Calculated properties

crystal & space group & case & functional & remark & result & experiment \\
\hline
cubic MnCo7 & No. 229 & - & DFT (r2SCAN) & - & bulk modulus 192 GPa & - \\
monoclinic KYSiS4 & No. 4 & - & DFT (r2SCAN) & - & calculated band gap 3.24 eV & - \\
tetragonal Zr2Au & No. 139 & - & r²SCAN, harmonic & - & lowest optical phonon at Γ (negative if imaginary) by r2SCAN 86 cm⁻¹; highest phonon at Γ without the LO shift by r2SCAN 215 cm⁻¹; lowest phonon among the waves that double the cell (negative if imaginary) by r2SCAN -21 cm⁻¹; most imaginary phonon (negative, or 0 if there is none) by r2SCAN -21 cm⁻¹; top of the phonon spectrum by r2SCAN 218 cm⁻¹ & - \\
tetragonal Cu2InAlSe4 (110) & No. 82 & - & DFT (r2SCAN) & - & surface energy 0.55 J/m² & - \\
K4SCl2 & I41/amd & start: r²SCAN & G0W0@r²SCAN & - & least direct gap by G0W0 from r2SCAN 4.81 eV; excess of the least direct gap over the band gap by G0W0 from r2SCAN 0.08 eV & - \\
orthorhombic Sr2Pt3Al5 & No. 72 & - & DFT (r2SCAN) & - & volume 19.8 Å³ per atom & - \\
monoclinic barium thiocyanate & No. 15 & - & r²SCAN+rVV10 & - & calculated band gap 4.31 eV & - \\
tetragonal AgGa2AsSe2 & No. 119 & - & r²SCAN+rVV10 & - & energy of formation -0.46 eV per atom & - \\
bixbyite-type iron sesquioxide & - & - & DFT (r2SCAN) & - & net moment 0.00 μB per atom & Fe2O3 (γ, spinel with vacant octahedral sites, Fd-3m): saturation moment per atom 0.495 μB (per Fe8/3O4 formula unit) \\
orthorhombic Cu3TaSe2S2 & No. 35 & - & DFT (r2SCAN) & - & volume 21.7 Å³ per atom & - \\
HoCoSi & Pnma & - & revTPSS & 4f moments left out & net moment 0.00 μB per atom & - \\
orthorhombic CeRu2CP & No. 63 & - & DFT (r2SCAN) & - & density 8.47 g/cm³; energy above competing phases -23 meV/atom; cohesive energy 6.25 eV/atom; states at Fermi level 0.42 per eV per atom & - \\
Co2RuSn & Fm-3m & - & DFT (r2SCAN) & - & shear modulus 67 GPa; Young's modulus 180 GPa & - \\
trigonal Er2AsCl2 & No. 164 & orbitals: As Cl Er & r²SCAN+rVV10 & 4f moments left out & net moment of a free layer 0 μB per nm² & - \\
tetragonal PbMg8Hg8Zn15Se32 & No. 81 & - & HSEsol & - & net moment 0.00 μB per atom & - \\
tetragonal CuCd4Zn3Sn8Sb16 & No. 82 & - & r²SCAN+rVV10 & - & bulk modulus 48 GPa & - \\